- the gas-phase ion-pair formation e⁻ + InCl2(NEtMe) → InCl(NEtMe)⁺ (rearranged) + Cl⁻ + e⁻: PBE0-D3(BJ)//ωB97X-D3(BJ) (remark: not checked against measurements) minimum energy thermochemically required for the reaction at 0 K 7.14 eV
- orthorhombic RhSi (space group Pnma), chemical (antisite) disorder, long-range order parameter S = 0.90, with 1 fully ordered and 0 fully disordered: r2SCAN on PBEsol geometries (remark: a cell changed shape, which a film might not allow) approximate relative contribution of silicon to the PDOS at EF 11 %, approximate relative contribution of rhodium to the PDOS at EF 89 %
- N⁺ + OH dissociation channel of gaseous N(OH)⁺: ωB97M-V//ωB97X-D3(BJ) (remark: not checked against measurements) dissociation energy (T = 0 K) 7.92 eV
- [Al(NMe2)3]2 adsorbed on α-cristobalite SiO2(101) with 4.9 single silanols per nm², coverage 0.61 per nm², intact: HSE06-D3//r2SCAN+rVV10 (remark: the same calculation in r2SCAN+rVV10 missed its lab check) adsorption energy E_ads (negative = exothermic) -1.39 eV
- gas-phase dissociative electron attachment e⁻ + SeMeCl → SeCl + CH3⁻: CCSD(T)//ωB97X-D3(BJ) (remark: not checked against measurements) minimum energy thermochemically required for the reaction at 0 K 2.54 eV
- O₂ interstitial in amorphous In₂O₃, adjacent to a void, where the charge 0 state is a triplet O₂ molecule with no metal bound to either O: HISS (remark: a learned potential made the glass; not checked against measurements, and a related check on crystals missed; one site in one model) (0/2-) charge transition level below the CBM 1.04 eV, (0/-) charge transition level below the CBM 1.33 eV, (-/2-) charge transition level below the CBM 0.75 eV
- clean Pt(111), ordered monolayer of the thiol C6H6S (R-SH → RS* + ½ H2, R = phenyl), packing density 3.75 molecules/nm², 1 per supercell: optB88-vdW on rev-vdW-DF2 geometries (remark: not checked against measurements; noisy by about 0.05 eV) bare-substrate work function 6.00 eV
- a-GaZnO (Ga:Zn = 1:5), interstitial H (charge 0; as H on metal; nearest metals Zn at 1.6 Å, Zn at 1.7 Å, Zn at 2.6 Å, Zn at 2.7 Å and Ga at 3.3 Å): LAK on r2SCAN geometries (remark: not checked against measurements; a learned potential made the glass; the structure isn't a minimum in HSE06; this form is never the stable one in HSE06) In, Ga and H hyperfine-induced ESR width (SD of the full spectrum about its centre) 5.7 mT, RMS field spread σB of the whole In, Ga and H EPR hyperfine pattern about its center of gravity (largest single-nucleus contribution excluded) 1.4 mT, spin delocalization (participation ratio, fraction of the ~150-atom cell) 0.117
- *CH₂CHCCH → *CH₂CHCC + *H over Cu(111): optB88-vdW//rev-vdW-DF2 (remark: not checked against measurements) reaction energy for separately adsorbed reactants and products 0.36 eV
- gaseous GeCl3(NEt2), name: trichloro(diethylamino)germane: binary-encounter-Bethe (BEB) theory on Hartree-Fock orbitals with an ωB97M-V threshold (remark: not checked against measurements) electron-impact TICS at 10 eV 0.159 Å², electron-impact TICS at 12 eV 0.455 Å², electron-impact TICS at 15 eV 2.19 Å², electron-impact TICS at 20 eV 7.57 Å², electron-impact TICS at 30 eV 15.5 Å², electron-impact TICS at 50 eV 22.3 Å²
- reaction 3 Ir(EtCp)(cod)(g) + 5 SiH3CH3(g) → Ir3Si5(s) + 3 cyclo[C(CHCH3)CHCHCHCH](g) + 3 CHCCCH(g) + 17/2 C2H2(g) + 23 H2(g), cod: 1,5-cyclooctadiene: r2SCAN+rVV10//rev-vdW-DF2 (remark: this method missed its lab check, putting depositions too far uphill) ΔE_rxn (electronic) 39.68 eV, ΔG at 200 °C with each gas at 1 bar 14.91 eV, ΔG at 300 °C with each gas at 1 bar 10.70 eV, ΔG at 400 °C with each gas at 1 bar 6.41 eV
- perovskite (SrTiO₃)_8 containing 4 substitutional Ca at Sr positions, one quasi-random cell, (001) film clamped to the lattice of SrRuO3, space group Pm, pseudocubic axes a ≤ b, single domain at 0 K and fixed strain: r2SCAN+rVV10 with PBEsol's Born charges and ε∞ (remark: this method missed its lab check; the perovskite cell's tilts and polarity may come from its cation order; for one orientation of the dopants; the cell is polar, so this may be a frozen ferroelectric's response; omits the quantum motion that keeps real SrTiO3 non-polar) Tr(ε_static)/3 102, total (electronic + ionic) out-of-plane dielectric constant 92.8, static relative permittivity along the a axis 39.1, b-axis static k value 175, static permittivity parallel to the c axis 92.8